First-principles data

When tin diffusion along the CSL heterointerface of Cu(111) and β-phase Si3N4(0001) (matched at 9:1 surface cells, rotated by 0°, Si3N4 strained by -0.3% and -0.3%) is calculated with RPBE (remark: the same calculation in r2SCAN missed its lab check; an idealized interface; may depend on the cell's width), the Sn interstitial/interstitialcy migration energy, [-101] direction is 1.81 eV and the Sn interstitial/interstitialcy migration energy, [1-21] direction is 1.81 eV.